First-principles data

## one Na atom on free-standing monolayer 1H-MoS2 with one Mo vacancy
HSE06+rVV10 on r2SCAN+rVV10 geometries results
remark: not checked against measurements; leaving the opening costs more
barrier to pass through the sheet from where it lands: 0.80 eV

## Ag single atom on pristine 1T-phase HfSe₂ monolayer, free-standing
rev-vdW-DF2 on r2SCAN+rVV10 geometries results
remark: not checked against measurements; may not be converged
barrier to pass through the sheet from where it lands: 2.14 eV

## K adatom on free-standing 1H-WS₂ monolayer with a W monovacancy
HSE06+rVV10 on r2SCAN+rVV10 geometries results
remark: not checked against measurements
barrier to pass through the sheet from where it lands: 2.76 eV

## single Pt atom on freestanding 1T-PtSe₂ monolayer with two Se vacancies at nearest sites on opposite faces
RPBE on r2SCAN+rVV10 geometries results
remark: not checked against measurements; leaving the opening costs more
barrier to pass through the sheet from where it lands: 1.79 eV

## single Au adatom on freestanding graphene with a divacancy passivated by 4 H atoms, one per edge atom
r2SCAN+rVV10 results
remark: not checked against measurements
barrier to pass through the sheet from where it lands: 2.08 eV

## single Ru atom on freestanding 1T-TiS₂ monolayer with two S vacancies at nearest sites on opposite faces
HSE06+rVV10 on r2SCAN+rVV10 geometries results
remark: not checked against measurements; the empty opening is metastable
barrier to pass through the sheet from where it lands: 1.06 eV

## one Ta atom on free-standing monolayer 1T-ZrS2 with one S vacancy in the upper face
RPBE on r2SCAN+rVV10 geometries results
remark: not checked against measurements; may not be converged; a trap on the path costs more to leave
barrier to pass through the sheet from where it lands (from above): 1.08 eV
barrier to pass through the sheet from where it lands (from below): 1.93 eV

## one Mo atom on free-standing pristine hexagonal bilayer SiO2
HSE06+rVV10 on r2SCAN+rVV10 geometries results
remark: not checked against measurements
barrier to pass through the sheet from where it lands: 1.19 eV